DFT results

Formula & Symmetry & Method & Bulk modulus [GPa] \\
\hline
CsInPo2 & No. 140 & r²SCAN+rVV10 & 18 \\